First-principles data

monoclinic HfTaZrSi₆ in P2, #3 / r2SCAN / electron-phonon coupling constant λ 0.298 / electrons' mean free path at 300 K 13.35 nm
WRh2Cu in I4/mmm / BLYP / volume 14.7 Å³ per atom
TaNi in P4/mmm / r2SCAN+rVV10 / density of states within about 0.2 eV of the Fermi level 0.904 states/eV per atom / mean Fermi velocity 4.774 10⁵ m/s / Drude plasma energy (mean over directions) 6.791 eV / Drude plasma energy (in the basal plane) 6.921 eV / Drude plasma energy (along c) 6.525 eV / resistivity times mean free path, ρλ (mean over directions) 5.691 10⁻¹⁶ Ω m²
tetragonal Ta₂AgAl₅ in P4/mmm, #123 / HSE06 / volume 16.3 Å³ per atom
monoclinic AuAsO₄ in C2/c, #15 / r2SCAN / shear modulus (Hill average) 15.70 GPa / Young's modulus (Hill average) 39.77 GPa / Poisson's ratio (Hill average) 0.267 / longitudinal speed of sound in a polycrystal 2.855 km/s / transverse speed of sound in a polycrystal 1.610 km/s
orthorhombic TiIrPtNi in Pmmm, #47 / PBEsol / transverse speed of sound in a polycrystal 3.014 km/s / elastic Debye temperature 420.5 K
tetragonal Ti₂ZnAl in I4/mmm, #139 / PBEsol / elastic constant C13 105.8 GPa / elastic constant C33 159.1 GPa / elastic constant C44 117.2 GPa / Drude plasma energy (mean over directions) 4.361 eV / Drude plasma energy (in the basal plane) 4.777 eV / Drude plasma energy (along c) 3.377 eV
Sr2Sc3InO8 in Cm / r2SCAN / formation energy -3.26 eV per atom
rhombohedral NaAlPb₂O₆ in R3, #146 / HSE06 (remark: doubtful) / hole mass (harmonic mean over directions) 3.007 m_e
tetragonal Mg₄CdS₅ in I4̄m2, #119 / r2SCAN (remark: without LO-TO splitting) / highest zone-center phonon frequency 409 cm⁻¹
rhombohedral KBrCl₂ in R3̄m, #166 / r2SCAN / mean electron effective mass 1.21 electron masses
trigonal FeCo₄Ni in P3m1, #156 / SevenNet-l3i5 (machine-learned potential) / bulk modulus 205 GPa
orthorhombic ZrMoSi in Fmmm, #69 / LDA / density of states within about 0.2 eV of the Fermi level 0.759 states/eV per atom
Na2SrSnBr6 in R3 / r2SCAN / static dielectric constant 10.3
Ta2MoVS8 in Pmm2 / HSE06+D3(BJ) / volume 17.6 Å³ per atom
tetragonal BaPt₂BAs in I4mm, #107 / r2SCAN / density of states within about 0.2 eV of the Fermi level 0.560 states/eV per atom / Drude plasma energy (mean over directions) 1.865 eV / Drude plasma energy (in the basal plane) 2.187 eV / Drude plasma energy (along c) 0.935 eV / resistivity times mean free path, ρλ (mean over directions) 29.43 10⁻¹⁶ Ω m² / resistivity times mean free path, ρλ (in the basal plane) 21.41 10⁻¹⁶ Ω m²
tetragonal Na₃H₂At in I4/mmm, #139, +2% biaxial strain in the (001) plane, other dimensions held / HSE06 / theoretical smallest direct gap 4.366 eV
SrGaAs in P3m1 / BEEF-vdW (remark: without LO-TO splitting) / highest zone-center phonon frequency 187 cm⁻¹
trigonal RbLiTeF₆ in P312, #149 / r2SCAN / theoretical band gap 4.23 eV
monoclinic AlBr₂ in C2/m, #12, on the lattice of GaBr2 / PBEsol+D4 (remark: doubtful: it relaxed to a cell whose proportions differ from the given one's by over 8%; without LO-TO splitting) / highest zone-center phonon frequency 472 cm⁻¹
monoclinic Ti₂Ag₃ in C2/m, #12 / r2SCAN / density 8.105 g/cm³ / mean distance to the nearest neighbour 2.868 Å / lattice constant a 9.130 Å / lattice constant b 4.060 Å / lattice constant c 6.441 Å / β of the conventional cell 134.0 °
tetragonal TiMoN in P4/nmm, #129 / PET-MAD-S 1.6 (machine-learned potential) (remark: without LO-TO splitting) / highest zone-center phonon frequency 647 cm⁻¹
rhombohedral AgTaCl₆ in R3̄, #148 / r2SCAN / theoretical band gap 2.26 eV
orthorhombic Ba₂TiOS₃ in Immm, #71, on the lattice of Ba2HfOS3 / r2SCAN / mean distance to the nearest neighbour 2.556 Å / mean distance from the Ti site to its 2 nearest neighbours 2.071 Å